First-principles data

With r²SCAN+rVV10, we obtain for MoS3 [P-3m1] an average volume per atom of 19 Å3/atom.
With r2SCAN, we obtain for Cr5B4 [Pnma, orthorhombic] a formation enthalpy of -0.3 eV/atom.
With r2SCAN, we obtain for MgSi(013) [P21/m, monoclinic] a surface energy γ of 0.7 J/m².
With r2SCAN, we obtain for Tl2Ni2O7 [Fd-3m, cubic] a theoretical density of 9.04 g/cc, an energy above the convex hull of competing phases of -12 meV atom⁻¹ and a cohesive energy of 3.89 eV/atom.
Calculations on BaRhI6 [P-1, triclinic] (spin polarization neglected) with r2SCAN yield a formation enthalpy of -0.9 eV/atom.
Calculations on YRhZnSi [Cmcm, orthorhombic] with r2SCAN yield a formation enthalpy of -0.9 eV/atom.
With r2SCAN, we obtain for HfNiH3 [Cmcm] a bulk modulus B0 of 172 GPa.
Calculations on ReMn22B6 [Cm, monoclinic] with r2SCAN (remark: the magnetic order is undecided) yield a net magnetic moment μ of 0.0 μB/atom.
With r2SCAN, we obtain for Li7VAl7Si8 [F-43m] a largest site-resolved magnetic moment of 1.86 μB, a spontaneous magnetization of 0.00 T, a magnitude of the spin polarisation of the Fermi-level density of states of 0.00 % and an energy of the lowest non-ferromagnetic order relative to the ferromagnetic state of -10 meV per magnetic atom.
With r2SCAN, we obtain for YZrO2N [C2/m, monoclinic] an average volume per atom of 13 Å3/atom.
With r2SCAN, we obtain for FeRhAl2 [P4/nmm, tetragonal] a theoretical density of 6.67 g/cc, an energy above the convex hull of competing phases of 52 meV atom⁻¹, a cohesive energy of 4.98 eV/atom and a D(EF) of 0.58 per eV per atom.
With r2SCAN, we obtain for ZrTiGe2N5 [C2/m, monoclinic] a formation enthalpy of -0.9 eV/atom.